Computed values

r2SCAN on r2SCAN+rVV10 geometries run on suspended 6-cation-layer-thick TiO₂ membrane cut parallel to the (112) plane of anatase (I41/amd), with 3 HF taken up on each face per 29 Å² cell (remark: not checked against measurements; these methods wrongly put other TiO2 phases below rutile) finished: energy relative to bulk rutile (P42/mnm) and isolated HF at 0 K = -372.4 meV per cation, parent-crystal energy referenced to the bulk P42/mnm rutile phase = -42.5 meV per cation